Computed values

formula	case	functional	result
[Ga(SO₃)(H₂O)₅]⁺ cation in water	octahedral, singlet, ligand bound by 1 O; ligand, in any protonation state: sulfite	ωB97M-V/SMD//B3LYP-D4 with no outer waters	HOMO level -9.291 eV; LUMO energy (may be a diffuse state) 0.331 eV; solvation energy from a continuum solvent model -539.4 kJ mol⁻¹; dipole moment about the center of mass 25.90 D
[TiO(CHO₂)(OH)(H₂O)₃]⁰(aq)	distorted octahedral, singlet, ligand bound by 1 carboxyl O; ligand, in any protonation state: formate	ωB97M-V/SMD//B3LYP-D4 with no outer waters	HOMO level -10.685 eV; LUMO energy (may be a diffuse state) 0.608 eV; solvation energy from a continuum solvent model -192.9 kJ mol⁻¹; μ 13.21 D
Co(NH₃)₂(H₂O)₄³⁺ (aq)	octahedral, singlet	ωB97M-V/SMD//B3LYP-D4 with no outer waters	HOMO level -12.877 eV; LUMO energy (may be a diffuse state) -1.021 eV; solvation energy from a continuum solvent model -1977.1 kJ mol⁻¹; dipole moment about the center of mass 3.41 D
[Sb(C₅H₇O₂)(OH)₂]⁰(aq)	seesaw, singlet, ligand bound by 2 carbonyl O; ligand, in any protonation state: acetylacetonate	ωB97M-V/SMD//B3LYP-D4 with no outer waters	HOMO level -9.072 eV; LUMO energy (may be a diffuse state) 0.514 eV; solvation energy from a continuum solvent model -69.5 kJ mol⁻¹; μ 7.11 D
[Ru(HO₂)₃(H₂O)₃]⁰(aq)	octahedral, doublet, ligand bound by 3 O, protonated at O ×3; ligand, in any protonation state: peroxide	ωB97M-V/SMD//B3LYP-D4 with no outer waters	HOMO level -8.326 eV; LUMO energy (may be a diffuse state) 0.354 eV; solvation energy from a continuum solvent model -168.5 kJ mol⁻¹; μ 8.75 D
[Mn(OH)₂(H₂O)₄]⁺ cation in water	octahedral, quintet	ωB97M-V/SMD//B3LYP-D4 with no outer waters	HOMO level -10.356 eV; LUMO energy (may be a diffuse state) -0.644 eV; solvation energy from a continuum solvent model -346.1 kJ mol⁻¹; dipole moment about the center of mass 4.87 D
Ir(NH₃)₆³⁺ (aq)	octahedral, singlet	ωB97M-V/SMD//B3LYP-D4 with no outer waters	HOMO level -10.114 eV; LUMO energy (may be a diffuse state) 0.637 eV; solvation energy from a continuum solvent model -1794.3 kJ mol⁻¹; dipole moment about the center of mass 0.16 D
aqueous species CrO₂F₄²⁻	octahedral, singlet	ωB97M-V/SMD//B3LYP-D4 with no outer waters	HOMO level -10.437 eV; LUMO energy (may be a diffuse state) -1.444 eV; solvation energy from a continuum solvent model -892.9 kJ mol⁻¹; dipole moment about the center of mass 5.09 D
[Co(OH)₃(H₂O)]⁻ anion in water	distorted tetrahedral, quartet	ωB97M-V/SMD//B3LYP-D4 with no outer waters	HOMO level -8.802 eV; LUMO energy (may be a diffuse state) 0.734 eV; solvation energy from a continuum solvent model -360.3 kJ mol⁻¹; dipole moment about the center of mass 5.03 D
aqueous [Ge(C6H4O7)(OH)2(H2O)]²⁻	octahedral, singlet, ligand bound by 1 alcohol O and 2 carboxyl O; ligand, in any protonation state: citrate	ωB97M-V/SMD//B3LYP-D4 with no outer waters	HOMO level -9.442 eV; LUMO energy (may be a diffuse state) 0.822 eV; solvation energy from a continuum solvent model -772.4 kJ mol⁻¹; dipole moment about the center of mass 9.96 D
aqueous-phase [AlCl(H₂O)₅]2+	octahedral, singlet	ωB97M-V/SMD//B3LYP-D4 with no outer waters	HOMO level -10.682 eV; LUMO energy (may be a diffuse state) 0.241 eV; solvation energy from a continuum solvent model -989.3 kJ mol⁻¹; dipole moment about the center of mass 12.02 D
aqueous [Fe(CN)4(H2O)2]⁻	octahedral, doublet, ligand bound by 4 C; ligand, in any protonation state: cyanide	ωB97M-V/SMD//B3LYP-D4 with no outer waters	HOMO level -10.379 eV; LUMO energy (may be a diffuse state) -0.796 eV; solvation energy from a continuum solvent model -295.7 kJ mol⁻¹; dipole moment about the center of mass 16.36 D
aqueous [Ni(C7H6N2)(H2O)5]²⁺	octahedral, triplet, ligand bound by 1 ring N, protonated at ring N; ligand, in any protonation state: benzimidazole	ωB97M-V/SMD//B3LYP-D4 with no outer waters	HOMO level -8.992 eV; LUMO energy (may be a diffuse state) 0.444 eV; solvation energy from a continuum solvent model -810.4 kJ mol⁻¹; dipole moment about the center of mass 9.22 D
[Ta(C₃H₇NO₂)(OH)₅]⁰(aq)	octahedral, singlet, ligand bound by 1 carboxyl O, protonated at amine N; ligand, in any protonation state: β-alaninate	ωB97M-V/SMD//B3LYP-D4 with no outer waters	HOMO level -10.261 eV; LUMO energy (may be a diffuse state) 0.763 eV; solvation energy from a continuum solvent model -226.5 kJ mol⁻¹; μ 20.53 D
aqueous species WO₂(C₃H₂O₄)(OH)₂²⁻	distorted octahedral, singlet, ligand bound by 2 carboxyl O; ligand, in any protonation state: malonate	ωB97M-V/SMD//B3LYP-D4 with no outer waters	HOMO level -9.780 eV; LUMO energy (may be a diffuse state) 0.896 eV; solvation energy from a continuum solvent model -790.0 kJ mol⁻¹; dipole moment about the center of mass 3.25 D
aqueous-phase [Ni(C₁₀H₈N₂)(H₂O)₄]2+	octahedral, triplet, ligand bound by 2 ring N; ligand, in any protonation state: 2,2′-bipyridine	ωB97M-V/SMD//B3LYP-D4 with no outer waters	HOMO level -9.295 eV; LUMO energy (may be a diffuse state) -0.334 eV; solvation energy from a continuum solvent model -740.5 kJ mol⁻¹; dipole moment about the center of mass 6.60 D